First-principles data

compound  symmetry  case  theory  remark  result
TaSe2  P-6m2  Sn substituting for Se (site 1 of 4), 1 in 32  r2SCAN meta-GGA  doubtful: it includes the strain energy of another functional's geometry  substitution energy 2.18 eV
ZnCo2V2  P4/mbm, no. 127  -  DFT (PBEsol)  -  electronic density of states near the Fermi level (within about 0.4 eV) 0.794 states/eV per atom
Bi2Pt2HfMg(110) slab  I-42d, no. 122  film thickness 4.6 Å  HSE06 hybrid DFT  -  CBM depth below vacuum 3.68 eV
In2O3(001) slab  C2/m, no. 12  film thickness 19.8 Å  DFT (PBEsol)  -  surface formation energy 0.88 J/m²
rock-salt InTe  -  Sn atom occupying an In lattice site, substitution level 1/16  r2SCAN+SOC  -  electronic density of states near the Fermi level (within about 0.4 eV) 0.430 states/eV per atom
Pd3Mg9Sr  P-1, no. 2  neutral vacant Pd site (next to 10 Mg), 26-site supercell  DFT (PBEsol)  -  average outward relaxation of the first-neighbor shell around the defect 0.059 Å; maximum change in position of a host atom 0.144 Å
OsRuTe4(110) slab  P2/m, no. 10  film thickness 6.4 Å  HSE06 hybrid DFT  -  theoretical band-gap energy 0.00 eV
C14 Be2W  P63/mmc  Zr substituting for W, 1 in 12  r2SCAN meta-GGA  -  unit-cell edge length a 4.477 Å; lattice parameter c 7.340 Å; mean distance between the dopant and its 16 nearest neighbours 2.703 Å; relative change in volume per atom 2.158 %